Crystal, Symmetry, Case, Method, Remark, Result
Rh₉IrTi₂, P4/mmm, "neutral point defect Vac_{Ir}, 48-atom cell", HSE06, -, average DOS within approximately ±0.4 eV of the Fermi level 0.579 states/eV per atom
ordered Sn₀.₃₁₂₅Ge₀.₆₈₇₅, Pm, "point defect Si_{Sn} (site 5 of 5), 1 in 10", LDA, doubtful: it includes the strain energy of another functional's geometry, substitution energy -0.09 eV
InZnY₂, -, "film with its surfaces parallel to the (110) planes, about 10 Å thick, with Al for the outermost In", PBEsol, -, calculated energy gap 0.00 eV
SnSSe, P6₃mc, "point defect Ga_{Sn}, 1 in 8", MACE-MPA-0+D3(BJ) (machine-learned potential), -, substitution energy 0.25 eV
MgCaP, I4/mmm, -, r2SCAN+D4, -, atomic volume 21.0 Å³ per atom
Ti5Co2, P-1, "Ta substituting for Ti (12-fold site), 1 in 20", LDA, doubtful: it includes the strain energy of another functional's geometry, substitution energy 0.57 eV
potassium silver trifluoride, Pnma, "(100) surface, 6.2 Å film", HISS, doubtful: it includes the strain energy of another functional's geometry, E_surf 0.10 J m-2
L12 titanium trialuminide, Pm-3m, "point defect In_{Ti}, 1 in 8", LDA, doubtful: it includes the strain energy of another functional's geometry, substitution energy 2.91 eV
LaBaNO, Pca2₁, "(100) surface, 11.1 Å film", vdW-DF-cx, doubtful: it includes the strain energy of another functional's geometry, E_surf 0.85 J m-2
PdCu3, -, "(100) film, about 7 Å thick, with Li for the outermost Cu", HSE06, -, calculated energy gap 0.00 eV
AlCu₆Ag₅, Cm, "neutral point defect Vac_{Cu} (site 5 of 6), 36-atom cell", PBEsol, -, average DOS within approximately ±0.4 eV of the Fermi level 0.297 states/eV per atom
Co₂Pt₅Fe₃, P2/m, -, MACE-MPA-0 (machine-learned potential), -, Hill shear modulus 96.17 GPa; aggregate Young's modulus Y (VRH) 251.2 GPa; maximum phonon frequency at Γ (simulation cell) 204.9 cm⁻¹; Poisson's ratio (Voigt–Reuss–Hill average) 0.306; longitudinal sound speed in the polycrystalline material 4.778 km s⁻¹; transverse acoustic velocity v_T in polycrystalline form 2.526 km s⁻¹
ordered YPt₂In₀.₅Ga₀.₅, P-3m1, -, PBEsol, -, calculated energy gap 0.00 eV
ordered PbSnS₀.₅Te₀.₂₅Se₁.₂₅, Pm, -, PET-MAD-S 1.6 (machine-learned potential), -, Hill shear modulus 16.01 GPa; aggregate Young's modulus Y (VRH) 39.67 GPa; maximum phonon frequency at Γ (simulation cell) 215.5 cm⁻¹; formation energy referenced to the R-3m phases of Pb₂Sn₂SSe₃ and Pb₂Sn₂STe₃ 5.429 meV/atom; Poisson's ratio (Voigt–Reuss–Hill average) 0.239; longitudinal sound speed in the polycrystalline material 2.623 km s⁻¹
scheelite-type zirconium(IV) silicate, -, "point defect Ag_{Si}, 1 in 4", r2SCAN, -, M_tot per cell 1 Bohr magnetons; maximum spin magnetic moment on a single atom 0.283 Bohr magnetons
CaKBrI₂, P2₁/m, -, PBEsol, -, atomic volume 40.0 Å³ per atom